Calculated properties

Formula, System, Functional, Remark, (+1/0) charge transition level above the a-InGaZn4O7 VBM [eV]
oxygen interstitial close to the amorphous HfO2/amorphous InGaZn4O7 interface, "0.5 Å into the amorphous InGaZn4O7 from interface 1, bonded to 2 O at charge +2, bonded to 2 Hf + 1 Zn at charge -2", TASK, one site in one model; one charge is only metastable; the glass itself may hold the carrier; the defect moves or rebonds away from this site; its depth differs with its charge; the same calculation in HSE06 missed its lab check, -0.28